Calculated properties

| Crystal | Symmetry | Case | Method | Remark | Mean H–In distance (defect H to 2 In neighbours) [Å] |
|---|---|---|---|---|---|
| zinc-blende indium phosphide | F4̄3m, #216 | nearest-neighbor v_P–Hᵢ pair, C2v-symmetric defect, net charge 0 | PBEsol at r2SCAN's lattice | the cell may be too small; may depend on the cell's size and k-points | 2.009 |